Simulation summary

Calculations on BaCa3Zn4Sn4 in C2/m, no. 12 with DFT-PBEsol yield a mean distance from Ba to its 12 nearest neighbours of 3.531 Å and a mean distance from Ca to its 12 nearest neighbours of 3.320 Å.